First-principles data

crystal; symmetry; case; theory; remark; ΔH_f [eV atom⁻¹]
Ag₂SnAs₂ (silver tin arsenide); P-3m1, No. 164; -; RPA@r2SCAN; -; 0.13
HfZrNi2Au2Al2; P3m1; 1 + 1 superlattice; PBEsol; -; -0.63
NbRuO₄ (niobium ruthenium oxide); Pmn2₁, No. 31; periodic 2/2 multilayer; PBEsol; -; -1.93
ordered Cd₀.₅Hg₀.₅As₂; F222, No. 22; -; HSE06; doubtful: it includes the strain energy of another functional's geometry; -0.08